DFT results

Within DD-RSH-CAM, Li on the Si site in tetragonal GeSi₃ (P-4m2, tetragonal) (ordered alloy, 2g site coordinated by 2 Si and 2 Ge, mean distance 2.38 Å) (remark: this charge state isn't settled) is found to have a minimum Li–Si interatomic distance in charge state +1 of 2.48 Å and an off-center displacement of Li (charge state +1) of 0.46 Å.